orthorhombic Na2BaPt (Cmcm) was studied in r2SCAN, where its width of the hyperbolic range of photon energy equals 0.00 eV, its chroma C* equals 15, its lightness L* equals 75, its redness a* equals 3, its yellowness b* equals 15 and its least plasma energy over polarisations equals 1.86 eV.
Within r2SCAN, cubic Sc6Ru7Al16 (Fm-3m) is found to have a width of the hyperbolic range of photon energy of 0.00 eV, a chroma C* of 8, a lightness L* of 76, a redness a* of -2, a yellowness b* of 7 and a least plasma energy over polarisations of 2.57 eV.